nitrided SiO₂/4H-SiC(112̄0), C on Si's site (charge 0; 0.9 Å into the 4H-SiC from the interface; nearest its centre are C at 0.0 Å, O at 1.4 Å and N at 1.5 Å) in a stack; PBEsol on HSE06 geometries (remark: atoms' shifts narrowly missed their lab check; one small model of the interface); defect-induced O 1s BE shift in the initial-state approximation (one atom, 1.4 Å from the defect center) 0.41 eV; defect-induced N 1s BE shift in the initial-state approximation (one atom, 1.5 Å from the defect center) 0.42 eV; defect-induced N 1s BE shift in the initial-state approximation (one atom, 1.6 Å from the defect center) 0.43 eV; defect-induced C 1s BE shift in the initial-state approximation (one atom, 1.6 Å from the defect center) 0.63 eV; initial-state Si 2p core-level shift (CLS) in binding energy due to the defect for a single atom at 2.8 Å from its centre (3rd highest in value of 3 inequivalent sites there) -0.07 eV; defect-induced Si 2p core-level binding energy shift (initial-state approximation, single atom at 2.8 Å from the defect centre, 2nd highest in value of 3 groups there) 0.03 eV
HfO2 (Pca21), La on Hf's site next to interstitial H, in its lowest form at each charge; r²SCAN (remark: not checked against measurements); transition level ε(0/-2) measured from the VBM 3.08 eV; ∂(ε(0/-2) − E_VBM)/∂P 5 meV/GPa; rate of change with pressure of E_C − E_T for the (0/-2) level 6 meV/GPa
bare Cu(100), recoil ejection of Cu from the surface, kick 25° from the outward normal at a random open azimuth to the Cu atom, which has 8 Cu-Cu bonds to the surface and is outermost, 1.01 nm² cell at 0 K, one trajectory after a recoil of 6.872 eV; r²SCAN molecular dynamics (remark: may be off, as the trajectory didn't conserve energy well); highest force resisting the escape of Cu from the surface 1.59 eV/Å; upward shift of the copper atom where the force is largest 2.35 Å; polar emission angle as the Cu comes clear of the surface 57 deg; lateral KE of the ejected Cu as it comes clear 1.51 eV; kinetic energy of the substrate when Cu clears the surface 0.22 eV; greatest atomic displacement in the substrate at the instant the recoiling Cu escapes 0.31 Å
gallium nitride (GaN), complex of a sulfur substitutional on nitrogen and a nitrogen vacancy, N↑ − N↓ equivalent to 1 μB at q = +1 and 0 μB at q = 0; DD-r²SCAN + one-dimensional multiphonon theory with HSE06 coupling (remark: such values missed their lab check badly, and real capture can be far faster); electron capture cross section by direct multiphonon emission at 300 K for the defect in charge state +1 1.3e-14 cm²
amorphous In-Zn oxide (In:Zn = 5:1), O atom (neighbours In at 2.10 Å (which has 5 O), In at 2.17 Å (6 O), In at 2.24 Å (6 O), In at 2.26 Å (6 O)), defect-free, quenched sample 4; LAK ΔSCF on r²SCAN geometries (remark: not checked against measurements; a learned potential made the glass); O 1s chemical shift in binding energy, referenced to the average of all O sites in the defect-free film 0.00 eV
bimolecular gas-phase exchange ZrHF₃ + BH₃ → ZrH₂F₂ + BH₂F; collision-limit rate theory on PBE0-D3(BJ)//ωB97X-D3(BJ) (remark: not checked against measurements; no saddle was found, and the real rate may be far lower; the pair may be trapped as a complex); upper bound on log10(k_∞/cm³ molecule⁻¹ s⁻¹) at 100 °C -19.9; upper bound on log10(k_∞/cm³ molecule⁻¹ s⁻¹) at 200 °C -17.5; upper bound on log10(k_∞/cm³ molecule⁻¹ s⁻¹) at 300 °C -15.9; upper bound on log10(k_∞/cm³ molecule⁻¹ s⁻¹) at 400 °C -14.7
structurally rearranged, initially clean (001) face of monoclinic ZrO₂ with 0.9 oxygen atoms per square nanometer each replaced by 2 F, reaction O(surface) + F2(g) → 2 F(surface) + 1/2 O2(g), simulation cell with a 1.07 nm² cross-section parallel to the surface; rev-vdW-DF2//r²SCAN+rVV10 (remark: not checked against measurements; a rebuilt layer, which a real surface needn't reach); avg. reaction energy, zero to current coverage -5.82 eV
4H-silicon carbide, complex of a magnesium substitutional on silicon and a carbon vacancy, 4H polytype, -2 charge state, C site with 4 Si neighbors at 1.88–1.90 Å and Si site with 4 C neighbors at 1.88–1.89 Å; r²SCAN (remark: the vacancy's electrons may be shared out unevenly); Si Bader charge (mean of 4 atoms, 3.2 Å from defect centre) 2.74 e; C Bader charge (mean of 2 atoms, 3.8 Å from defect centre) -2.73 e
gallium phosphide (GaP), silver substitutional on gallium, charge -2, atom: P with 3 Ga at 2.30 to 2.31 Å and 1 Ag at 2.43 Å, 2.4 Å from the defect; PBEsol ΔSCF on r²SCAN geometries (remark: such values missed their lab check, which had only other elements; one k-point can split like atoms by about 0.3 eV); P 2p core-level shift (CLS) referenced to the ideal bulk crystal -1.05 eV
Os2Al3 (I4/mmm), free-standing 1.32 nm thick (110) film, 6 atomic layers; r²SCAN; density of states at the Fermi level 0.627 states/(eV atom)
bare rutile TiO₂(110), ordered monolayer of the phosphonic acid C11H25O3P (R-PO(OH)2 → RPO3H* + H*, R = undecyl, H* on a surface anion), packing density 5.23 molecules/nm², 2 per supercell; optB88-vdW on rev-vdW-DF2 geometries (remark: this kind of calculation missed its lab check; sensitive to the slab's thickness; such changes were mostly too negative; not every molecule is bonded to the surface; protons moved, so the layer isn't quite the equation's product); coating-induced work function change Δφ from the vacuum level shift under flat-band conditions -1.55 eV
near-interface V_O–H defect in the m-HfO₂(001)/a-SiO₂ stack, interface 1, 2.5 Å deep in the monoclinic HfO₂; HSE06 (remark: one site in one model; a nearby site is lower; a lower state of another sort isn't counted; includes a wider rearrangement of the stack; this method missed its lab check); thermodynamic transition level ε(+1/-1) referenced to the valence band maximum of monoclinic HfO₂ 4.54 eV
aluminum arsenide (AlAs) (F4̄3m, No. 216), As substituting for Al at the Al core of a 30° Shockley partial, Burgers vector 1/6⟨112⟩, line along ⟨110⟩, glide plane (111), core structure: glide set, with its core atoms paired along the line, one defect per 16.1 Å of line; HSE06 on r²SCAN geometries (remark: the same calculation in r2SCAN missed its lab check in Si; includes the potential of a charged line, which depends on the cell); defect–dislocation binding energy at E_F = E_V + 0.86 eV, positive for attraction 2.00 eV; defect–dislocation binding energy at E_F = E_V + 1.83 eV, positive for attraction 1.34 eV
Cd-doped AlP (F-43m, 7.6×10²⁰ cm⁻³, 3.12% of Al sites substituted), periodic dopants in the neutral charge state, lattice vectors of the r2SCAN-relaxed undoped host, spin-orbit effects omitted; TASK on r²SCAN geometries (remark: not checked against measurements; the mass is rough, as the band is strongly mixed); relative band velocity at E_F (doped/undoped, with the dopant-array band-folding correction) 0.93
SiO₂(101) (α-cristobalite, 4.9 single silanols/nm²), band of the torsion of OH bonded to Si (one mode per cell) at the reacting site before the step O-MoCl4* + N2H4 → O-MoCl3(NHNH2)* + HCl (earlier: MoCl5 binds at O-H and loses Cl as HCl), cell covering 1.6 square nanometres; r²SCAN+rVV10 (remark: not checked against measurements); per-cell infrared absorption intensity for light polarized normal to the surface 5.5 km/mol
amorphous Ga-Zn oxide (Ga:Zn = 1:1), O atom (bonded to 1 Ga and 2 Zn; 2.95 Å from the defect) at interstitial H (charge -1; as H on metal; nearest metals Zn at 1.6 Å, Zn at 1.6 Å, Ga at 2.7 Å, Ga at 3.0 Å and Ga at 3.4 Å); LAK on r²SCAN geometries (remark: such values missed their lab check; a learned potential made the glass; usually not the lowest form at this charge; includes a lasting rearrangement of the glass); C_Q(¹⁷O) 5.00 MHz
H-transfer step from adsorbed CH₃C to the Ir(100) surface, CH₃C* → CH₂C* + H*; r²SCAN+rVV10//rev-vdW-DF2 (remark: the same calculation in rev-vdW-DF2 missed its lab check); E_TS − E_IS, with the adsorbed reactant as initial state 0.78 eV
Al3Ti (I4/mmm), free-standing 2.97 nm thick (112) film, D022 structure, 13 atomic layers; RPBE on rescaled r²SCAN geometries (remark: not checked against measurements); E − E_bulk per atom at 0 K 0.093 eV atom⁻¹; excess energy normalized by the nominal surface area at 0 K 1.38 J/m2
Cl-covered Co(0001) at a coverage of 9.5 Cl atoms/nm², starting from the clean surface, reaction Cl(g) → Cl(surface), simulation cell with a 0.63 nm² cross-section parallel to the surface; RPBE//r²SCAN+rVV10 (remark: r2SCAN+rVV10 missed its lab check); avg. reaction energy, zero to current coverage -2.68 eV
non-crystalline LaAlO₃, reaction Al-O + HCl → Al-Cl + H-O of one molecule with one Al-O bond, attack on Al with 4 O ligands, at one bond of length 1.74 Å selected for a low TS, leaving O attached to 2 Al and 1 La at 114° and 139° relative to the bond; r²SCAN+rVV10 (remark: a learned potential made the glass; other bonds change too; the molecule falls apart with no barrier; the attacked bond doesn't fully break); ZPE correction to ΔE_rxn (relative to the separated gas molecule and glass) 0.16 eV
otherwise H-covered Si(001)-2×1, band of the symmetric Ge-H stretch of GeH3 bonded to Si (one mode per cell) at the reacting site after the step Ge2H6(g) → GeH3* + GeH3* (at the two atoms of one dimer (bare Si and bare Ge)), 2.4 nm² cell; PBEsol (remark: not checked against measurements; the product may have lower forms; rough, from few k-points); per-cell infrared absorption intensity summed over x and y in the surface plane 62 km/mol
germanium (Ge), substitutional mercury, at the measured lattice, charge 0, spin 1, about C3v symmetry, nucleus: Ge with 4 Ge at 2.45 Å, 6.19 Å from the atom with the most spin, mean of 6 alike; DD-PBE0 on HSE06 geometries (remark: the ground state is unsure; probably depends on the cell's size; sensitive to the k-mesh; the isotropic part lacks core polarization); isotropic component of the germanium-73 hyperfine tensor -1.59 MHz; ⁷³Ge axial hyperfine parameter b (defined by A∥ = a + 2b) -0.96 MHz
trigonal yttrium oxyfluoride, chromium substitutional on yttrium; r²SCAN with HSE06 band edges (remark: a charge may not be stable; the carriers may be the host's own; this method missed its lab check); lower limit of the stable charge states -3 e
Cu(P(CH3)3)(acac) adsorbed on Al-terminated θ-CuAl2(001) precovered with 10.9 Al per nm², 1.83 nm² cell, acac: acetylacetonate; RPBE//rev-vdW-DF2 (remark: the same calculation in rev-vdW-DF2 missed its lab check on clean surfaces; the surface itself rearranges; an adsorbed state may be short-lived; it may split as it lands); adsorption energy E_ads (negative = bound) -1.08 eV
H₃PO₄-assisted hydrolysis of the Ge–Ge bond in the germanium cluster model Ge(GeH₃)₂(OH)-GeH₃ in aqueous solution, extra explicit H2O: 3, etchant: 1 mol/L, pathway: direct, no adduct; ωB97M-V/C-PCM//B3LYP-D4 (remark: this method missed its lab check; the change with temperature is unreliable; ωB97M-V's barriers for Ge and SiGe are far above those from measured etch rates); log₁₀(k_TST/s⁻¹) per bond (80 °C, [etchant] = 1 M) -13.0; log₁₀(k_TST/s⁻¹) per bond (160 °C, [etchant] = 1 M) -10.2
niobium disilicide (NbSi₂) (P6₂22, No. 180), carbon trapped by the silicon vacancy, 3-fold Si-coordinated C, relative to the defect-free host, chemical potentials of diamond and pure Si; r²SCAN+rVV10 on rescaled r²SCAN geometries (remark: not checked against measurements); solution energy E_sol excluding zero-point energy 3.46 eV
antipolar Pbca ZrO₂ co-doped with 6.25% Nb on the cation sublattice and 3.12% N on the anion sublattice, zero stress, one Zr₃₀Nb₂O₆₂N₂ special quasirandom structure (SQS); r²SCAN+rVV10; ECN(N) 2.8; mean N bond length 2.021 Å
amorphous phase of In-Ga-Zn-O with 2:1:3 cation stoichiometry, Zn atom (with a share of the trapped electrons; neighbours O at 1.95, 2.02 and 2.03 Å; nearest metal Ga at 2.53 Å; 1.72 Å from the defect) at an O vacancy (charge 0; the missing O was bonded to 1 Ga and 3 Zn; nearest metals Ga at 1.6 Å, Zn at 1.7 Å, Zn at 1.9 Å, Zn at 2.4 Å and Zn at 3.4 Å); r²SCAN (remark: such values missed their lab check; a learned potential made the glass; the sign means little, as η is near 1); electric quadrupole interaction constant C_Q(⁶⁷Zn) 8.4 MHz; asymmetry parameter of the nuclear quadrupole interaction 0.91
NH* scission (→ H* + N*) on HfSi(210), Si-terminated, with lattice parameters b < c < a; harmonic transition-state theory on optB88-vdW//rev-vdW-DF2 (remark: the same calculation in rev-vdW-DF2 missed its lab check on barriers); 200 °C forward rate constant, log10(k/s⁻¹) -3.1; 300 °C forward rate constant, log10(k/s⁻¹) -0.2; 400 °C forward rate constant, log10(k/s⁻¹) 1.8; base-10 logarithm of the per-site reverse rate constant in s⁻¹ at 300 °C and unit coverages 2.0
yttrium monosilicide (YSi) (Cmcm, No. 63), complex of nitrogen at an interstitial site and an yttrium vacancy, in a hole beside the vacant site; r²SCAN + defect scattering theory (remark: not checked against measurements; probably only metastable against splitting into two defects); direction-averaged residual resistivity per atomic percent in the dilute limit 81.5 μΩ cm per at.%; a-axis residual resistivity per atomic percent in the dilute limit 144 μΩ cm per at.%; residual resistivity increase per at.% of defects along [010], dilute limit 80.9 μΩ cm per at.%; Δρ_0,c per at.% in the dilute limit 19.9 μΩ cm per at.%
reaction Al(CH3CH(CH2)CH3)(Me-amd)* → Al(Me-amd)* + CH3CH(CH2)CH3* on Al-terminated Ni2Al3(10-11), Me-amd: N,N'-dimethylacetamidinate; r²SCAN+rVV10//rev-vdW-DF2 (remark: this method puts whole depositions too far uphill); ΔE_rxn (species adsorbed separately) 0.26 eV
amorphous In₂O₃ (a-In₂O₃), In atom (bonded to 6 O; 3.41 Å from the defect) at interstitial H (charge -1; as H on metal; nearest metals In at 1.9 Å, In at 2.0 Å, In at 2.9 Å, In at 3.3 Å and In at 3.4 Å); LAK on r²SCAN geometries (remark: such values missed their lab check, which had only other elements; a learned potential made the glass; the structure isn't a minimum in HSE06; usually not the lowest form at this charge); C_Q (e²qQ/h) of ¹¹⁵In 105 MHz